First-principles data

Ba3InS4Cl (I4/mcm) | PBE+D3 | formation energy: -1.91 eV/atom
Eu2ZnGe2OS6 (P-421m) | r2SCAN+D4 | formation energy: -1.44 eV/atom